Simulation summary

We ran PBE on eta-Ta2N3 in Pnma and found that its theoretical band gap E_g is 0.00 eV. When the orthorhombic AuCuSn8 (100) surface in C222 (9.7 Å film) is calculated with WC, the theoretical band gap E_g is 0.00 eV.